First-principles data

| formula | symmetry | system | functional | remark | avg. phonon-defect scattering rate (ΔIFC only, f = 2 THz) [ns⁻¹] | avg. phonon-defect scattering rate (ΔIFC only, f = 3 THz) [ns⁻¹] | avg. phonon-defect scattering rate (ΔIFC only, f = 4 THz) [ns⁻¹] | avg. phonon-defect scattering rate (ΔIFC only, f = 6 THz) [ns⁻¹] | avg. phonon-defect scattering rate (ΔIFC only, f = 8 THz) [ns⁻¹] | avg. phonon-defect scattering rate (ΔIFC only, f = 12 THz) [ns⁻¹] |
|---|---|---|---|---|---|---|---|---|---|---|
| 3C-SiC | F-43m | Zr on Si's site, neutral, 1e20 defects/cm³ | HSE06 (partly with r2SCAN force constants) + T-matrix and Boltzmann transport | the same calculation in r2SCAN missed its lab check; from a small supercell, whose images affect the defect strongly | 0.28 | 1.6 | 6.5 | 92 | 150 | 32 |